Li2CoInO4 (P4_122, No. 91)
functional: r²SCAN+U
mass per unit volume: 5.52 g/cm3
energy relative to competing phases: 58 meV/atom

Li3LaSb2 (P-3m1), no spin
functional: r²SCAN+rVV10
mass per unit volume: 4.86 g/cm3
cohesive energy (E_coh): 3.47 eV atom⁻¹